| Crystal | Symmetry | Theory | dNN(V–Se) [Å] | dNN(Ge–Se) [Å] |
|---|---|---|---|---|
| GeV4Se8 | #119 | r²SCAN | 2.40 | 2.45 |